DFT results

isolated Ru adatom on one Zn layer pseudomorphic with Cu(111); transition-state theory on RPBE with r²SCAN+rVV10's prefactor (remark: not checked against measurements; the adatom is only metastable, as it can enter the surface; the adatom is metastable, as it's lower once it enters or rearranges the surface; functionals disagree on its spin; the added element's arrangement is assumed; the prefactor is assumed, and may be tenfold off); rate per path of exchange with a surface atom (25 °C): 0.0024 s⁻¹; rate per path of exchange with a surface atom (100 °C): 2.6 s⁻¹; rate per path of exchange with a surface atom (250 °C): 7700 s⁻¹; rate per path of exchange with a surface atom (400 °C): 640000 s⁻¹
a single Ti adatom on Au(111); transition-state theory on PBEsol with r²SCAN+rVV10's prefactor (remark: the same calculation in r2SCAN+rVV10 missed its lab check on barriers; the adatom is metastable, as it's lower once it enters or rearranges the surface; the prefactor is assumed, and may be tenfold off); rate per path of exchange with a surface atom (25 °C): 71000 s⁻¹; rate per path of exchange with a surface atom (100 °C): 2.4e+06 s⁻¹; rate per path of exchange with a surface atom (250 °C): 1.3e+08 s⁻¹; rate per path of exchange with a surface atom (400 °C): 1.2e+09 s⁻¹
a single Cu adatom on Al(111) under 1.5% of biaxial compression; transition-state theory on RPBE with r²SCAN+rVV10's prefactor (remark: not checked against measurements; the prefactor is assumed, and may be tenfold off); rate per path of exchange with a surface atom (25 °C): 1000 s⁻¹; rate per path of exchange with a surface atom (100 °C): 78000 s⁻¹; rate per path of exchange with a surface atom (250 °C): 1.1e+07 s⁻¹; rate per path of exchange with a surface atom (400 °C): 1.7e+08 s⁻¹
isolated W adatom on one Au layer pseudomorphic with Ru(0001); transition-state theory on RPBE with r²SCAN+rVV10's prefactor (remark: not checked against measurements; the adatom is metastable, as it's lower once it enters or rearranges the surface; functionals disagree on its spin; the added element's arrangement is assumed; the prefactor is assumed, and may be tenfold off); rate per path of exchange with a surface atom (25 °C): 4.6e+09 s⁻¹; rate per path of exchange with a surface atom (100 °C): 1.6e+10 s⁻¹; rate per path of exchange with a surface atom (250 °C): 6.7e+10 s⁻¹